Simulation summary

Crystal & System & Functional & Remark & Result \\
\hline
low-density amorphous InGaZnO₄ (4.75 g/cm³) & O atom (bonded to 2 In and 1 Zn at 1.90 to 2.09 Å), defect-free, melt-quenched sample 7 & LAK on r2SCAN geometries & such values missed their lab check; a learned potential made the glass & C_Q(¹⁷O) 4.51 MHz \\
non-crystalline Ga-Zn oxide of metal composition Ga:Zn = 1:1 & O atom (bonded to 1 Ga and 2 Zn; 2.94 Å from the defect) at interstitial H (charge +1; as a hydroxyl; nearest metals Zn at 2.4 Å, Zn at 2.4 Å, Zn at 2.5 Å, Ga at 2.6 Å and Ga at 2.7 Å) & r²SCAN & such values missed their lab check; a learned potential made the glass; includes a lasting rearrangement of the glass & C_Q(¹⁷O) 5.24 MHz; asymmetry parameter of the nuclear quadrupole interaction 0.58 \\
a-InGaZnO (In:Ga:Zn = 1:1:4) & O atom (bonded to 4 Zn; 3.03 Å from the defect) at an O vacancy holding two H (charge +2; as one H on metal and a hydroxyl; the missing O was bonded to 1 In and 3 Zn; nearest metals Zn at 1.9 Å, Zn at 2.0 Å, Zn at 2.4 Å, In at 2.6 Å and Ga at 3.1 Å) & r²SCAN & such values missed their lab check; a learned potential made the glass & C_Q(¹⁷O) -1.95 MHz; asymmetry parameter of the nuclear quadrupole interaction 0.71 \\
a-InGaZnO (In:Ga:Zn = 1:2:1) & O atom (bonded to 1 In, 1 Ga and 1 Zn at 1.83 to 2.14 Å), defect-free, melt-quenched sample 3 & LAK on r2SCAN geometries & such values missed their lab check; a learned potential made the glass & C_Q(¹⁷O) 4.45 MHz \\
a-InGaZnO (In:Ga:Zn = 1:3:2) & O atom (bonded to 1 In, 1 Ga and 1 Zn at 1.83 to 2.15 Å), defect-free, melt-quenched sample 5 & HSE06 on r2SCAN geometries & such values missed their lab check; a learned potential made the glass & C_Q(¹⁷O) 5.52 MHz \\
amorphous In-Zn oxide (In:Zn = 5:1) & O atom (bonded to 5 In; to 4 In without the defect; 3.05 Å from the defect) at an O vacancy (charge +2; the missing O was bonded to 3 In and 1 Zn; nearest metals Zn at 2.5 Å, In at 2.6 Å, In at 2.7 Å, In at 2.7 Å and In at 3.0 Å) & r²SCAN & such values missed their lab check; a learned potential made the glass & C_Q(¹⁷O) 2.29 MHz; asymmetry parameter of the nuclear quadrupole interaction 0.75 \\
amorphous In-Ga-Zn oxide (In:Ga:Zn = 3:2:1) & O atom (bonded to 3 In at 2.09 to 2.13 Å), defect-free, quenched sample 1 & r2SCAN with semicore states & such values missed their lab check; a learned potential made the glass & C_Q(¹⁷O) 4.64 MHz \\
amorphous In2O3 & O atom (bonded to 4 In at 2.12 to 2.47 Å), defect-free, quenched sample 3 & HSE06 on r2SCAN geometries & such values missed their lab check; a learned potential made the glass & C_Q(¹⁷O) -2.52 MHz \\
a-InGaZnO (In:Ga:Zn = 2:1:2) & O atom (bonded to 1 In, 1 Ga and 2 Zn at 1.93 to 2.13 Å), defect-free, melt-quenched sample 2 & LAK on r2SCAN geometries & such values missed their lab check; a learned potential made the glass & C_Q(¹⁷O) 0.93 MHz \\
non-crystalline In-Ga oxide of metal composition In:Ga = 1:5 & O atom (bonded to 1 In and 2 Ga at 1.82 to 2.20 Å), defect-free, melt-quenched sample 2 & HSE06 on r2SCAN geometries & such values missed their lab check; a learned potential made the glass & C_Q(¹⁷O) 6.55 MHz \\
amorphous In-Ga-Zn oxide (In:Ga:Zn = 1:3:6) & O atom (bonded to 1 Ga and 2 Zn; 3.41 Å from the defect) at interstitial H (charge -1; as H on metal; nearest metals Zn at 1.6 Å, Zn at 1.6 Å, In at 2.7 Å, Zn at 3.1 Å and Zn at 3.2 Å) & LAK on r2SCAN geometries & such values missed their lab check; a learned potential made the glass; usually not the lowest form at this charge; includes a lasting rearrangement of the glass & C_Q(¹⁷O) 5.78 MHz \\
a-InGaZnO (In:Ga:Zn = 1:1:2) & O atom (bonded to 1 Ga and 3 Zn; 3.40 Å from the defect) at interstitial H (charge +1; as a hydroxyl; nearest metals Ga at 2.5 Å, Zn at 2.6 Å, Zn at 2.6 Å, Ga at 2.7 Å and In at 2.7 Å) & HSE06 on r2SCAN geometries & such values missed their lab check; a learned potential made the glass & C_Q(¹⁷O) -4.81 MHz \\
non-crystalline In-Ga oxide of metal composition In:Ga = 2:1 & O atom (bonded to 2 In and 1 Ga; 2.98 Å from the defect) at an O vacancy holding one H (charge +1; as H on metal; the missing O was bonded to 2 In and 1 Ga; nearest metals In at 1.9 Å, In at 2.1 Å, Ga at 2.6 Å, Ga at 3.1 Å and Ga at 3.3 Å) & r²SCAN & such values missed their lab check; a learned potential made the glass & C_Q(¹⁷O) 4.92 MHz; asymmetry parameter of the nuclear quadrupole interaction 0.14 \\
amorphous In-Ga-Zn oxide (In:Ga:Zn = 2:1:1) & O atom (bonded to 1 In and 2 Ga; 3.35 Å from the defect) at an O vacancy (charge +2; the missing O was bonded to 1 In, 1 Ga and 2 Zn; nearest metals Zn at 1.9 Å, Ga at 2.0 Å, In at 2.0 Å, Zn at 2.7 Å and Zn at 3.7 Å) & HSE06 on r2SCAN geometries & such values missed their lab check; a learned potential made the glass; includes a lasting rearrangement of the glass & C_Q(¹⁷O) 5.18 MHz \\
a-InGaZnO (In:Ga:Zn = 2:2:1) & O atom (bonded to 2 In and 1 Ga; to 3 In and 1 Ga without the defect; 3.47 Å from the defect) at interstitial H (charge +1; as a hydroxyl; nearest metals In at 2.6 Å, In at 2.8 Å, In at 2.9 Å, In at 3.0 Å and Ga at 3.1 Å) & HSE06 on r2SCAN geometries & such values missed their lab check; a learned potential made the glass & C_Q(¹⁷O) 5.08 MHz \\